- BaH2At (Cm), Te substituting for At (22-fold site), 1 in 8: DFT-HSE06 (remark: doubtful: it includes the strain energy of another functional's geometry) substitution energy 2.59 eV
- Ti3MoCo2Si3 (Amm2), Hf substituting for Ti (site 2 of 2), 1 in 12: DFT-PBEsol density of states within about 0.4 eV of the Fermi energy 0.564 states/eV per atom
- ZrPt4S5Se5 (Cm), 2D sheet, 2-layer slab: DFT-PBEsol (remark: doubtful) E_vac − E_VBM 5.51 eV
- Y5Co2Si (Fmmm), Zn substituting for Co (Zn_Co) (site 1 of 2), 1 out of 8: MS-B86bl density of states within about 0.4 eV of the Fermi energy 0.970 states/eV per atom
- Ti5Si3 (P6_3/mcm), Pb substituting for Ti (Pb_Ti) (8-fold site), 1 out of 30: DFT-HSE06 substitution energy 4.66 eV
- Sc5Al3 (P4/mmm), (110) surface, 11.0 Å film: DFT-PBEsol density of states within about 0.2 eV of the Fermi energy 1.190 states/eV per atom
- MnFe3Ni8 (F222), neutral Fe vacancy (next to 2 Mn and 10 Ni), 36-atom cell: DFT-r2SCAN density of states within about 0.4 eV of the Fermi energy 0.706 states/eV per atom, spin polarization near EF -57.30 %, total magnetic moment per cell 50.29 Bohr magnetons, maximum local spin moment 3.595 Bohr magnetons
- FePtCu (Imm2): DFT-HSE06 density of states within about 0.2 eV of the Fermi energy 0.345 states/eV per atom, spin polarization near EF -38.50 %, maximum local spin moment 3.526 Bohr magnetons
- Mo3PtSe3STe4 (Cm): PET-MAD-S 1.6 (machine-learned potential) B0 63 GPa
- ordered Hf0.75Ti0.25O2 (Immm): DFT-PBEsol lattice parameter a 6.276 Å, unit-cell edge length b 6.727 Å, lattice parameter c 6.730 Å, mass per unit volume 8.314 g cm⁻³, average nearest-neighbour interatomic distance 2.008 Å, average bond length from Hf to its 6 closest atoms 2.070 Å
- In2Ga4P3As3 (P1), neutral As-on-In antisite (next to 2 As and 2 P), 24-atom cell: HSEsol theoretical largest energy gap near the Fermi level 0.291 eV, theoretical gap between the highest occupied and lowest unoccupied levels 0.291 eV
- K3LaBr6 (R-3): DFT-PBEsol single-crystal elastic constant C33 15.66 GPa, single-crystal elastic constant C44 5.69 GPa, VRH Poisson's ratio 0.341, longitudinal acoustic velocity (polycrystalline average) 2.487 km s⁻¹, polycrystalline transverse sound velocity 1.221 km s⁻¹, elastic Debye temperature θD 119.6 K